DFT results

[DFT (r2SCAN)] Co2CsP2 [I4/mmm]: product of resistivity and electron mean free path along the least favourable axis = 237 ×10⁻¹⁶ Ω m²
[r²SCAN shifted to the HSE06 gap] Ag2H2O7P2 [Fddd]: direct absorption edge (α = 1 μm⁻¹) = 4.77 eV, computed absorption onset relative to the band gap = 0.74 eV, direct absorption edge (α = 10 μm⁻¹) = 7.17 eV, direct-transition absorption coefficient α(589 nm) = 0.00 per μm, ideal solar cell efficiency for a 0.5 μm thick absorber with direct absorption only = 0.0 %
[r²SCAN+U] NiMn3Cm4O12 [P-1]: Ni-site V_zz = -2.59 ×10²¹ V/m², nickel electric field gradient (EFG) asymmetry parameter = 0.96, Ni NQCC (absolute value) = 10.1 MHz, highest Ni NQR frequency = 5.79 MHz
[DFT (r2SCAN)] MgNiP [Pnma]: interband ε_2 at 0.5 eV = 44, interband ε_2 at 0.75 eV = 20, interband ε_2 at 1 eV = 15, interband ε_2 at 1.25 eV = 14, interband ε_2 at 1.5 eV = 7.4, interband ε_2 at 2 eV = 6.2
[r²SCAN+rVV10] Li3CmI6 [C2]: energy above the convex hull = 7 meV per atom, cohesive energy (E_coh) = 3.20 eV/atom, ρ = 5.12 g/cm³, M_tot = 7 μB per formula unit, formation energy with SOC = -1.404 eV/atom
[DFT (r2SCAN)] DyKS4Si [P21] (remark: 4f levels left out): energy above the convex hull = 0.0 meV per atom, ρ = 3.43 g/cm³
[r²SCAN+rVV10] Cl12GaLa7 [R-3]: 5d-projected electron count per La site in the occupied bands = 1.7, normalized first moment of the occupied La 5d projected density of states about the VBM = -3.38 eV, 4f-projected electron count per La site in the occupied bands = 0.2, normalized first moment of the occupied La 4f projected density of states about the VBM = -3.19 eV, 4s-projected electron count per Ga site in the occupied bands = 1.1, normalized first moment of the occupied Ga 4s projected density of states about the VBM = -5.72 eV
[DFT (r2SCAN)] MnSc2Sn2 [C2/m]: product of resistivity and electron mean free path along the least favourable axis = 83.7 ×10⁻¹⁶ Ω m²
[r²SCAN+U] Ca3Mo2O12Si3 [Ia-3d]: Mo NQCC (absolute value) = 1.32 MHz, highest Mo NQR frequency = 0.396 MHz, Si-site V_zz = -1.60 ×10²¹ V/m², silicon electric field gradient (EFG) asymmetry parameter = 0.00, O-site V_zz = 6.45 ×10²¹ V/m², oxygen electric field gradient (EFG) asymmetry parameter = 0.54
[DFT (r2SCAN)] ordered Hf0.5Zr0.125Ti0.375 [Pmm2]: average Bader volume of Hf = 21.8 Å^3, average Bader volume of Zr = 23.1 Å^3, average Bader volume of Ti = 18.1 Å^3
[DFT (r2SCAN)] BeGe2La [Cmcm]: average Bader volume of La = 22.1 Å^3, average Bader volume of Be = 3.9 Å^3, average Bader volume of Ge = 25.8 Å^3
[r²SCAN+rVV10] CsCl-type europium monoselenide: total magnetic moment per atom = 3.50 μB/atom; vs measured: EuSe (NaCl type, Fm-3m): saturation moment per atom = 3.35 μB (0 K, ferromagnetic state in applied field)
[r²SCAN+rVV10] Ce2CuBr8 [P1]: NN Cu–Br separation = 2.42 angstrom, NN Ce–Br separation = 2.87 angstrom
[DFT (r2SCAN)] Cl2Nd2O7Ta2 [C2/m]: Ta-site V_zz = 15.8 ×10²¹ V/m², tantalum electric field gradient (EFG) asymmetry parameter = 0.16, Ta NQCC (absolute value) = 1213 MHz, highest Ta NQR frequency = 259 MHz, Cl-site V_zz = 3.40 ×10²¹ V/m², chlorine electric field gradient (EFG) asymmetry parameter = 0.83
[DFT (r2SCAN)] TiVMnCo [P4mm]: Co-site V_zz = -0.72 ×10²¹ V/m², cobalt electric field gradient (EFG) asymmetry parameter = 0.00, Co NQCC (absolute value) = 7.36 MHz, highest Co NQR frequency = 1.58 MHz
[DFT (r2SCAN)] Ag4Ga3Zn [Immm]: interband ε_2 at 0.5 eV = 82, interband ε_2 at 0.75 eV = 68, interband ε_2 at 1 eV = 60, interband ε_2 at 1.25 eV = 40, interband ε_2 at 1.5 eV = 38, interband ε_2 at 2 eV = 19